{"compound": "stannite Cu2ZnGeS4", "space_group": "I-42m", "system": "Re substituting for Zn, 1 in 5", "method": "DFT (LDA)", "calculated width of the largest electronic gap close to EF [eV]": 0.549, "calculated highest occupied to lowest unoccupied eigenvalue gap [eV]": 0.000, "experiment": "undoped Cu2ZnGeS4 (stannite, I-42m): band gap = 2.25 eV (300 K, direct)"}
{"compound": "Ta2WMo8 intermetallic", "space_group": "C2/m, monoclinic", "system": "(100) surface, 15.5 Å thick film", "method": "r2SCAN+SOC", "DOS within ~0.2 eV of EF [states/eV per atom]": 0.662}
{"compound": "tantalum molybdenum nitride Ta2MoN3", "space_group": "P-62m, hexagonal", "system": "(10-11) surface, 9.7 Å thick film", "method": "DFT (r2SCAN)", "average nearest-neighbor distance [Å]": 2.025, "z_max − z_min of the slab's atomic positions [Å]": 8.867, "smallest interatomic separation [Å]": 1.947}
{"compound": "ScCr2Te4", "space_group": "C2/m", "system": "(001) surface, 18.4 Å film", "method": "DFT (r2SCAN)", "remark": "doubtful: it includes the strain energy of another functional's geometry", "E_surf [J/m^2]": 0.84}
{"compound": "Ni5SbGe2S8", "space_group": "P-42m", "system": "middle pair", "method": "r2SCAN+SOC", "remark": "doubtful: it includes the strain energy of another functional's geometry", "pair binding energy (negative = bound) [eV]": -0.125}
{"compound": "Ti3Ir2Ge3", "space_group": "P-62m", "system": "Si substituting for Ge, 1 in 9", "method": "hybrid DFT (HSE06)", "DOS within ~0.4 eV of EF [states/eV per atom]": 0.465}
{"compound": "TaWS3Te", "system": "Bi on the Te site in a sheet, sublattice concentration 1/6", "method": "hybrid DFT (HSE06)", "DOS within ~0.4 eV of EF [states/eV per atom]": 0.330}
{"compound": "Cs4IrRhBr10", "space_group": "I4/mmm", "method": "DFT-PBEsol", "formation enthalpy [eV atom⁻¹]": -1.20}
{"compound": "Ca3PtZn8 intermetallic", "space_group": "R-3m, rhombohedral", "system": "neutral vacancy on the Ca sublattice (20-fold site), 48-atom supercell", "method": "DFT (r2SCAN)", "average outward relaxation of the first-neighbor shell around the defect [Å]": -0.068, "maximum host-atom displacement [Å]": 0.320}
{"compound": "Pt3Ga intermetallic", "space_group": "I4/mcm, tetragonal", "system": "(101) surface, 11.2 Å thick film", "method": "DFT (LDA)", "DOS within ~0.2 eV of EF [states/eV per atom]": 0.660}
{"compound": "RuIr intermetallic", "space_group": "I4_1/amd, tetragonal", "system": "Ni on the Ir site, sublattice concentration 1/16", "method": "DFT-PBEsol", "remark": "doubtful", "substitution energy E_sub [eV]": 0.47}
{"compound": "lithium calcium germanide Li2CaGe", "space_group": "Fm-3m, cubic", "system": "Zn on the Li site, sublattice concentration 1/32", "method": "DFT (r2SCAN)", "substitution energy E_sub [eV]": 1.05}
{"compound": "Ba2PtCuSb2", "space_group": "P-6m2", "system": "Ge substituting for Sb (next to 3 Pt), 1 in 8", "method": "MACE-MPA-0 (machine-learned potential)", "substitution energy E_sub [eV]": 0.49}
{"compound": "Co3CuAl2", "space_group": "P4mm", "system": "(110) surface, 7.9 Å film", "method": "PET-OMat-S (machine-learned potential)", "E_surf [J/m^2]": 1.79}
{"compound": "Nb8Pt", "space_group": "I4/mmm", "method": "SevenNet-l3i5 (machine-learned potential)", "bulk elastic modulus [GPa]": 187}
{"compound": "rhodium silver fluoride RhAg2F8", "space_group": "C2/m, monoclinic", "method": "DFT (r2SCAN)", "remark": "doubtful: it relaxed to a cell whose proportions differ from the given one's by over 8%", "DOS within ~0.4 eV of EF [states/eV per atom]": 0.384, "spin polarisation in the vicinity of the Fermi level [%]": -69.99, "highest spin moment of any atom [μ_B]": 0.839}